crystal & space group & system & functional & strain-induced change in total energy [meV per atom] & mean in-plane stress σ$_{∥}$ (positive = tensile) [GPa] \\
\hline
PbSr$_{3}$Se$_{4}$ & P4/mmm & (001) biaxial strain, ε = +1% & PBEsol & 2.197 & 1.163 \\